At the DFT (r2SCAN) level, Y2Rh12Ge7 [P-6, #174] shows a magnetization M of 0.00 μ_B/atom. At the DFT (r2SCAN) level, the (011) face of Y3Si [Pnma, #62] shows a workfunction of 3.09 eV. According to DFT (r2SCAN), MnAl3 [P4_2/mnm, #136] has a largest local moment of 1.95 Bohr magnetons, a μ0M of 0.00 T, a modulus of the electron spin polarization P(EF) of 0.00 % and a lowest energy among non-FM spin configurations, referenced to FM of -39 meV per magnetic atom. At the DFT (r2SCAN) level, Heusler ThAu2In shows a magnetization M of 0.00 μ_B/atom.